At the PET-OMat-S (machine-learned potential) level, FeMo (space group Pm3̄m) (remark: without LO-TO splitting) shows a highest phonon wavenumber at q = 0 (without LO–TO splitting) of 156 cm-1.

At the PBEsol+D3 level, Mg₇Se₅Te₂ (space group R3m) ([112̄0] axis strained by +2%, remaining dimensions unchanged) shows a calculated E_gap of 1.54 eV.